Calculated properties

We ran r²SCAN+rVV10 on cubic Ni<sub>3</sub>GeH (space group Pm-3m, no. 221) and found that its shear modulus μ is 67 GPa and its Young's modulus (Y) is 182 GPa.

We ran r2SCAN on GdIr (space group Cmcm) and found that its shear modulus μ is 35 GPa and its Young's modulus (Y) is 96 GPa.

We ran r2SCAN on orthorhombic yttrium zinc sulfide Y<sub>2</sub>ZnS (space group Cmcm, no. 63) and found that its shear modulus μ is 43 GPa and its Young's modulus (Y) is 109 GPa.

We ran r²SCAN+rVV10 on monoclinic ordered InTe<sub>0.75</sub>Se<sub>0.25</sub> (space group P2/c, no. 13) and found that its shear modulus μ is 16 GPa and its Young's modulus (Y) is 44 GPa.

We ran r2SCAN on Ta2Mo2C3 (space group R-3m) and found that its shear modulus μ is 144 GPa and its Young's modulus (Y) is 372 GPa.

We ran r2SCAN on tetragonal ScFe<sub>4</sub>Ga<sub>4</sub>Al<sub>4</sub> intermetallic (space group I4/mmm, no. 139) and found that its shear modulus μ is 79 GPa and its Young's modulus (Y) is 191 GPa.

When rhombohedral scandium zirconium arsenide ScZrAs<sub>2</sub> (space group R-3m, no. 166) is calculated with r2SCAN, the shear modulus μ is 66 GPa and the Young's modulus (Y) is 165 GPa.

We ran r2SCAN on orthorhombic KCu(CO<sub>3</sub>)F (space group Pmc2<sub>1</sub>, no. 26) and found that its shear modulus μ is 24 GPa and its Young's modulus (Y) is 63 GPa.

When Sr4Cu2O7 (space group P21/c) is calculated with r²SCAN+U+rVV10, the shear modulus μ is 62 GPa and the Young's modulus (Y) is 156 GPa.

We ran r2SCAN on orthorhombic Cu<sub>2</sub>GeS<sub>3</sub> (copper germanium sulfide) (space group Imm2, no. 44) and found that its shear modulus μ is 36 GPa and its Young's modulus (Y) is 94 GPa.

When K2MnS2 (space group Ibam) is calculated with r²SCAN+rVV10, the shear modulus μ is 12 GPa and the Young's modulus (Y) is 32 GPa.

We ran r²SCAN+D4 on rhombohedral Lu<sub>2</sub>CI<sub>2</sub> (space group R-3m, no. 166) and found that its shear modulus μ is 22 GPa and its Young's modulus (Y) is 55 GPa.

We ran r²SCAN+rVV10 on cubic MgRhBi intermetallic (space group F-43m, no. 216) and found that its shear modulus μ is 32 GPa and its Young's modulus (Y) is 85 GPa.

We ran r2SCAN on NbW2C2 (space group R-3m) and found that its shear modulus μ is 156 GPa and its Young's modulus (Y) is 404 GPa.

When hexagonal Sr(SH)I (space group P6<sub>3</sub>mc, no. 186) is calculated with r²SCAN+rVV10, the shear modulus μ is 8 GPa and the Young's modulus (Y) is 22 GPa.

When orthorhombic Hg<sub>2</sub>TeO<sub>5</sub> (space group Pna2<sub>1</sub>, no. 33) is calculated with r2SCAN, the shear modulus μ is 35 GPa and the Young's modulus (Y) is 93 GPa.

When orthorhombic iridium vanadium oxide IrVO<sub>5</sub> (space group Pnma, no. 62) is calculated with r²SCAN+U, the shear modulus μ is 50 GPa and the Young's modulus (Y) is 128 GPa.

We ran r2SCAN on CrB-type yttrium monosilicide (space group Cmcm, no. 63) and found that its shear modulus μ is 70 GPa and its Young's modulus (Y) is 168 GPa.

We ran r²SCAN+rVV10 on tetragonal ordered Ga<sub>0.5</sub>Al<sub>0.5</sub>P (space group P-4m2, no. 115) and found that its shear modulus μ is 54 GPa and its Young's modulus (Y) is 135 GPa.

We ran r²SCAN+rVV10 on TlNbCl6 (space group C2/c) and found that its shear modulus μ is 10 GPa and its Young's modulus (Y) is 25 GPa.

We ran r²SCAN+U on trigonal nickel vanadium oxide Ni<sub>4</sub>V<sub>2</sub>O<sub>9</sub> (space group P-3c1, no. 165) and found that its shear modulus μ is 73 GPa and its Young's modulus (Y) is 194 GPa.

When orthorhombic potassium lithium aluminum arsenide K<sub>2</sub>LiAlAs<sub>2</sub> (space group Ibam, no. 72) is calculated with r²SCAN+rVV10, the shear modulus μ is 19 GPa and the Young's modulus (Y) is 48 GPa.

We ran r²SCAN+rVV10 on tetragonal Cu<sub>2</sub>Sb (dicopper antimonide) (space group P4/nmm, no. 129) and found that its shear modulus μ is 43 GPa and its Young's modulus (Y) is 114 GPa. Experiment gives it a Young's modulus of 101 GPa (intermetallic grain in 70Bi-20Sb-10Cu solder, nanoindentation).

When rhombohedral yttrium hafnium zirconium nitride YHfZr<sub>2</sub>N<sub>4</sub> (space group R3m, no. 160) is calculated with r2SCAN, the shear modulus μ is 156 GPa and the Young's modulus (Y) is 386 GPa.